crystal	system	method	remark	average Cl-Cu ICOHP for added Cl at an fcc hollow site bonded to 3 Cu [eV]	average Cl-Cu bond order (ICOBI) for added Cl at an fcc hollow site bonded to 3 Cu
initially bare Cu(111), after adsorbing 9.1 Cl per nm²	0.66 nm² cell	r2SCAN+rVV10	from a provisional projection	-1.27	0.17